{"formula": "vacancy-compensated Y-doped Pca2₁ Hf0.5Zr0.5O2, Y on 6.25% of cation sites and vacancies on 1.56% of O sites", "case": "clamped to the polar phase's (111) plane at 0% biaxial strain, in its own lowest orientation, one quasi-random Hf15Zr15Y2O63 cell", "xc": "r²SCAN+rVV10", "mean Bader charge of Y [e]": 2.24, "mean Bader charge of Hf [e]": 2.73, "mean Bader charge of Zr [e]": 2.69, "mean Bader charge of O [e]": -1.36}